orthorhombic nickel germanide, +1.6% biaxial strain in the (010) plane, other dimensions held by MACE-MPA-0 (machine-learned potential) -> energy relative to the unstrained structure 5.852 meV atom⁻¹, avg. in-plane stress (+ = tension) 4.119 GPa